DFT results

| Crystal | Space group | System | Theory | Remark | Result |
|---|---|---|---|---|---|
| bixbyite In2O3 | Ia-3 | Se on O's site, net spin 0 μB at charge +4 and 1 μB at charge +3 | hybrid DFT (HSE06) | it has rearranged away from the named sites; one charge is never the lowest (negative U); from an extrapolated curve; such barriers missed their lab check, and real ones can be far lower | ΔE_b for electron capture, q = +4 (classical, from potential energy curves along the configuration coordinate) 0.24 eV; ΔE_b for e⁻ capture (Marcus), initial charge state +4 0.22 eV |
| SiO2 on Si(110) | - | O atom (bonded to 2 Si at 1.61 to 1.65 Å with an angle of 145°; 4.0 Å from the defect's centre; 0.4 Å into the amorphous SiO2 from the interface) at interstitial O (charge 0; 2.0 Å into the Si from the interface) in a stack | PBEsol ΔSCF on HSE06 geometries | atoms' shifts narrowly missed their lab check; one small model of the interface | O 1s chemical shift from the average binding energy in the bulk-like region of the amorphous SiO2 in the absence of the defect -0.92 eV; O 1s binding energy shift due to initial-state effects, relative to the line averaged over the interior of the amorphous SiO2 before the defect is introduced 0.07 eV; final-state relaxation component of the oxygen 1s photoemission shift from the average line inside the amorphous SiO2 before the defect is introduced -0.99 eV |
| NO adsorption complex on clean Pd(111) | - | non-dissociative adsorption, θ = 0.95 nm⁻² | vdW-DF2 | the same calculation in r2SCAN+rVV10 missed its lab check | adsorption energy, negative when adsorption is favourable -1.88 eV |
| Si-terminated (112) slab of tetragonal MoSi2 with Sc substituted at one Si site 2.5 Å below the surface | - | - | rev-vdW-DF2 | this method missed its lab check on pure metals | reaction energy ΔE for host + Sc(s) → Sc-substituted host + Si(s) 0.59 eV; segregation energy E_seg with respect to the same type of site at a depth of 4.4 Å (negative if this site is favoured) -0.20 eV |
| AlN in the flat-layer P6_3/mmc-type hexagonal structure (planarity imposed), with Zn on 16.7% and Hf on 16.7% of cation sites | - | in-plane cell vectors of the wurtzite phase's (0001) plane scaled by +1% biaxial strain, one special quasi-random Al32Zn8Hf8N48 cell | DFT (LDA) | not checked against measurements | energy difference from the wurtzite film, E − E_film(wurtzite) 227.0 meV per formula unit |
| amorphous SiO2 with 1.4 × 10¹⁴ free OH groups/cm² | - | etch step (*O)Si(OH)3 + H2O(g) → *OH + Si(OH)4(g) (H2O breaking the last Si-O back bond; once the site has reacted with 2 H2O), scission of the 1.63 Å bond at the Si with starting Si-O bonds of 1.61, 1.63, 1.63 and 1.63 Å, in-plane cell area 1.45 nm² | RPBE//r2SCAN+rVV10 | not checked against measurements; one patch of a glass that a learned potential made; one site of one small amorphous model; the reference surface relaxed to a lower form; the surface is metastable, as it has a lower form | E_ads of the reactant (negative if bound) -0.38 eV; E_rxn (non-interacting products minus non-interacting reactants) -0.03 eV; energy of reaction from infinitely separated reactants to surface-bound products prior to desorption 0.18 eV; desorption energy of the gas-phase product -0.21 eV |
| clean Co(0001) surface | - | band of the C-H stretch of CH bonded to two C and Co (2 modes per cell) at the reacting site after the step aniline → NHPh* + H* (aniline dissociates at a bond to H), lateral cell size 0.8 nm² | r2SCAN+rVV10 | the product may have lower forms | average length of the stretching bonds 1.084 angstrom; bond-parallel Cartesian force constant k_∥ between the two bonded atoms 32.6 eV/Å² |
| alpha-Al2O3 | - | Ni_i center, charge +1, spin 1/2, about Ci symmetry, nucleus: Al with 6 O at 1.84 to 1.99 Å, 3.68 Å from the atom with the most spin, mean of 2 alike | DD-PBE0 on HSE06 geometries | - | spin density integrated over the atom's Voronoi cell 0.001 electrons |
| monoclinic HfO2(001) film on an amorphous SiO2 substrate | - | Hf atom (bonded to 6 O at 2.05 to 2.32 Å and 1 Si at 2.82 Å; 1.9 Å from the defect's centre; 1.0 Å into the monoclinic HfO2 from the interface) at an O vacancy (charge 0; 0.6 Å into the amorphous SiO2 from the interface) in a stack | HSE06 ΔSCF | atoms' shifts narrowly missed their lab check; one small model of the interface; the frozen core made Hf's shifts 21% too large in test molecules | Hf 4f core-level shift relative to the mean binding energy inside the defect-free monoclinic HfO2 0.30 eV |
| InGaZnO4 (R3m) with P on 11.1% of the Zn sites (1.4×10²¹ cm⁻³) | - | crystal with Ga and Zn in separate layers, periodic array of neutral dopants, at the undoped r2SCAN lattice, site symmetry m, no spin-orbit coupling | TASK on r2SCAN geometries | not checked against measurements; the host is distorted throughout the cell; another form is close in energy, and other methods may prefer it | zone-folding-corrected Fermi velocity ratio v_F(doped)/v_F(undoped band) 0.92; spectral weight retained by the unfolded band at E_F 88 %; projection of the band onto P atoms at the Fermi surface 1.3 %; projected weight of the undoped band on the atom to be replaced, at the Fermi surface 0.8 % |
| N dangling bond (backed by two Si) near the interface of Si3N4 on GaN(1-100) | - | 3.4 Å into the amorphous Si3N4 from interface 2, total charge 0, reaction: N• + H2 → N-H + H | r2SCAN+rVV10 | one path at one site in one model; not checked against measurements | reaction energy from isolated reactants to isolated products -0.14 eV |
| ordered In0.5Ga0.5As | - | primary As recoil, CuAu-type ordered zinc blende, 2 Ga + 2 In nearest neighbours, 144-atom supercell, 0 K, PKA ≈3° from [1-1-1] and 66° from the nearest bond, impact parameter 2.3 Å to the As atom 3.7 Å ahead along the path, single trajectory at E_PKA = 10.9 eV | r2SCAN molecular dynamics | - | excess potential energy over the defect-free crystal at t = 675.67 fs 7.65 eV |
| a shorted capacitor of polar (Pca21) Hf0.5Zr0.5O2 (001) between RuAl(110) electrodes | - | 8 cation planes thick, ordered alloy, CsCl-type RuAl strained to fit the film, abrupt single-domain model, polarization counted from cubic fluorite, with 1/2 N added for each outermost cation at its top interface, polarized away from the top interface | RPBE on r2SCAN+rVV10 geometries | not checked against measurements; includes any change in the interface's reconstruction | uncorrected N incorporation energy at the stoichiometric interface, referenced to N2 at 0 K -0.25 eV per N added |
| tetragonal La:HfO2 (space group P42/nmc) with 6.25% La on the cation sublattice, 1.56% compensating vacancies on the O sublattice and sequential dopant filling of adjacent cation layers perpendicular to the polar phase's c axis | - | no applied stress or strain, modeled with a Hf30La2O63 cell | r2SCAN+rVV10 | not checked against measurements; the tetragonal cell is distorted, and is tetragonal only on average | average ion-clamped dielectric constant ε_∞ 4.74 |
| the gas-phase oxidative addition RhH(PF3)3 + SiH2Cl2 → RhH2(SiHCl2)(PF3)3 | - | - | ωB97X-D3(BJ) | - | reaction entropy ΔS_r (298 K, 1 bar) -191.5 J/(mol K); ZPE correction to ΔH_rxn 6.4 kJ mol⁻¹ |
| vitreous Sc2O3 | - | one Ar atom | r2SCAN on r2SCAN+rVV10 geometries | not checked against measurements; a learned potential made the glass | median over 5 cells of the minimum solution energy (relative to the free gas, negative if bound) 2.24 eV |
| amorphous In-Ga-Zn oxide (In:Ga:Zn = 4:1:1) | - | In atom (bonded to 6 O; 3.86 Å from the defect) at an O vacancy holding one H (charge -1; as H on metal; the missing O was bonded to 4 In; nearest metals In at 1.9 Å, In at 1.9 Å, In at 2.2 Å, In at 2.7 Å and In at 3.9 Å) | LAK on r2SCAN geometries | such values missed their lab check, which had only other elements; a learned potential made the glass; it may ionize in a larger cell; metals trap two of the electrons, and in HSE06 such forms are almost never as stable as charge +1 | indium-115 quadrupolar coupling C_Q -190 MHz |
| polar tetragonal (P4mm) PbZr0.5Ti0.5O3(001) slab between the (001) faces of two short-circuited gold electrodes | - | 17 cation planes thick, ending in (Zr,Ti)O2, ordered alloy, fcc Au strained to fit the film, abrupt single-domain model, planes counted from the interface that the polarization points away from | r2SCAN+rVV10 | not checked against measurements | cation ⟨q_Bader⟩ in cation layer 13 2.47 e; cation ⟨q_Bader⟩ in cation layer 14 1.40 e; cation ⟨q_Bader⟩ in cation layer 15 2.47 e; cation ⟨q_Bader⟩ in cation layer 16 1.41 e; cation ⟨q_Bader⟩ in cation layer 17 2.37 e |
| rutile GeO2 | - | Cu_Ge center, charge -2, spin 1/2, about C2h symmetry, nucleus: Ge with 6 O at 1.83 to 1.96 Å, 3.38 Å from the atom with the most spin, mean of 2 alike | PBEsol on HSE06 geometries | the isotropic part lacks core polarization | isotropic ⁷³Ge hyperfine constant -1.94 MHz; ⁷³Ge anisotropic hf coupling A_aniso (A∥ = A_iso + 2A_aniso) -0.25 MHz |
| zincite (ZnO) | - | S_O center, ground-state structure at each charge state q | DFT (r2SCAN) | not checked against measurements | minimum principal component of the elastic dipole tensor for q = 0 (positive = expansive) 10.9 eV; median of the three elastic dipole tensor eigenvalues for the defect with charge 0 (positive when the crystal tends to expand) 10.9 eV; highest principal component of the elastic dipole tensor, P_max (charge state 0, positive for expansion of the host) 11.4 eV |
| BAs | F-43m | Sc solute atom at an B lattice site, coherent TB on (111),, rotational twin, charge state 0 | HSE06 on r2SCAN geometries (VASP) | not checked against measurements; a lower structure may be missing | E_seg at the site nearest the fault plane, negative for binding 0.076 eV; ΔE_seg (most favorable site near the fault, negative = segregation favored) -0.133 eV |
| rutile (TiO2) | - | nearest-neighbor H_i–Mg_Ti pair, charge 0, spin 1/2, about C1 symmetry, nucleus: O with 1 Mg at 2.09 Å and 2 Ti at 2.09 Å, with the most spin | r2SCAN on HSE06 geometries | this charge is never the stable one; in a test radical the isotropic part was over 25% off the all-electron value | isotropic ¹⁷O hyperfine constant A_iso -96.8 MHz; anisotropic ¹⁷O hyperfine coupling constant b (A∥ = a + 2b) -121 MHz |
| rutile SnO2 | P42/mnm | Mo_Sn center, charge +1, spin 1/2, about D2h symmetry, nucleus: O with 3 Sn at 2.05 to 2.08 Å, 3.8 Å from the atom with the most spin, mean of 4 alike | hybrid DFT (HSE06) | - | spin-up minus spin-down p occupation in the atom's PAW sphere 0.005 electrons |
| wurtzite GaN | - | nearest-neighbor Zn_Ga–B_Ga pair, charge 0, spin 1/2, about C1 symmetry, nucleus: Ga with 4 N at 1.92 to 1.94 Å, 1.93 Å from the atom with the most spin | hybrid DFT (HSE06) | the isotropic part lacks core polarization | A_iso(⁶⁹Ga) -105 MHz; anisotropic part (A∥ − a_iso)/2 of the ⁶⁹Ga hyperfine interaction -0.94 MHz |
| amorphous InGaZnO4 (cooled at 3 K/ps) | - | O atom (bonded to 1 In and 2 Ga; 3.50 Å from the defect) at an O vacancy holding one H (charge -1; as H on metal; the missing O was bonded to 1 In, 1 Ga and 1 Zn; nearest metals Ga at 1.6 Å, In at 1.9 Å, Zn at 1.9 Å, Ga at 3.2 Å and In at 3.5 Å) | LAK on r2SCAN geometries | such values missed their lab check; a learned potential made the glass; metals trap two of the electrons, and in HSE06 such forms are almost never as stable as charge +1; includes a lasting rearrangement of the glass | ¹⁷O QCC (C_Q) 3.89 MHz |
| ScCl3 adsorbate on the Al3Sc(111) slab with mixed Al–Sc termination and a pre-existing adlayer of 8.6 CH3 units per nm² | - | simulation cell of 1.16 nm² in the surface plane | RPBE//rev-vdW-DF2 | the same calculation in rev-vdW-DF2 missed its lab check on clean surfaces; the layer rearranges into a higher form than its reference, and a lower one may exist; it binds differently on the clean surface | ΔΔE_ads vs. clean surface (positive = weaker binding) 0.99 eV |
| dissociation of SiH2Cl2* into SiH2Cl* and Cl* on the Si-terminated TaSi2(10-12) surface precovered with 11.8 Si atoms/nm² | - | simulation cell of 1.53 nm² in the surface plane | r2SCAN+rVV10//rev-vdW-DF2 | the same calculation in rev-vdW-DF2 missed its lab check on clean surfaces' barriers | reaction barrier measured from the adsorbed reactant 0.70 eV; E_a,rev (from separately adsorbed products) 1.93 eV; energy of the activated complex relative to the reactant in the gas phase 0.21 eV |
| MoP | P-6m2 | B migration by the interstitial mechanism, in the fastest direction, along [001] | r2SCAN + harmonic transition-state theory | not checked against measurements; most of the impurity would be trapped at vacancies, so a measured diffusivity would be lower | common logarithm of the diffusion constant in m² s⁻¹ at 100 °C -17.3; common logarithm of the diffusion constant in m² s⁻¹ at 400 °C -12.4; common logarithm of the diffusion constant in m² s⁻¹ at 800 °C -10.1; apparent activation energy of the diffusion coefficient at 400 °C 0.81 eV; common logarithm of the diffusion frequency factor D₀ in m²/s at 400 °C -6.3 |
| amorphous In-Ga-Zn oxide (In:Ga:Zn = 2:1:3) | - | Zn atom (bonded to 4 O; 3.85 Å from the defect) at an O vacancy holding two H (charge +2; as one H on metal and a hydroxyl; the missing O was bonded to 1 Ga and 3 Zn; nearest metals Zn at 1.9 Å, Zn at 2.0 Å, Zn at 2.3 Å, Ga at 3.1 Å and Zn at 3.4 Å) | DFT (r2SCAN) | not checked against measurements; a learned potential made the glass; without the cell's charged background, about 0.2 eV higher per unit of positive charge; with the core hole its sign may differ | Zn 1s binding energy shift in the initial-state approximation, relative to the Zn mean in the pristine film 0.03 eV; ΔE_B(Zn 1s, initial state) with respect to the same site in the defect-free cell -0.15 eV |
| amorphous Ga-Zn-O with Ga:Zn = 1:2 | - | O atom (neighbours Ga at 1.89 Å (which has 4 O), Ga at 1.90 Å (4 O), Zn at 2.07 Å (4 O)), undefected host, quenched structure no. 7, broadening width 1 eV, energies corrected to reproduce the experimental peak in ZnO | r2SCAN with half a core hole | such values missed their lab check; a learned potential made the glass | E_onset (O K-edge, σ = 0.25 Mb) 532.42 eV; E_centroid (O K-edge XAS, 528–548 eV) 538.81 eV; O K-edge XAS peak position (1st of 4 peaks) 535.5 eV; energy of the 2nd of 4 peaks in the O K-edge XANES 537.4 eV; O K-edge XANES peak position (peak 3 of 4) 539.4 eV; photon energy of the 4th of 4 absorption maxima at the oxygen K edge 546.8 eV |
| monoclinic ZrO2 | P21/c | N on O's site next to N on O's site, charge +2, spin 1, on the O site with 3 Zr at a mean 2.09 Å and the O site with 3 Zr at a mean 2.09 Å, about C1 symmetry, nucleus: O with 3 Zr at 2.04 to 2.14 Å, 3.29 Å from the atom with the most spin | r2SCAN on HSE06 geometries | the ground state is unsure; in a test radical the isotropic part was over 25% off the all-electron value | isotropic ¹⁷O hyperfine constant A_iso -4.22 MHz; anisotropic ¹⁷O hyperfine coupling constant b (A∥ = a + 2b) -2.15 MHz |
| vitreous Hf2Si2O5N2 | - | one He atom, at rest in the deepest energy well of a single cell, centered 2.75 Å from the closest atom of the undisturbed matrix, with a closest contact of 2.76 Å between He and O | r2SCAN+rVV10 | a learned potential made the glass | highest harmonic frequency of the guest (host atoms fixed) 190 cm⁻¹; 2nd highest guest harmonic frequency in the frozen-host approximation 140 cm⁻¹; 3rd highest harmonic vibrational wavenumber of the guest in the rigid glass 80 cm⁻¹ |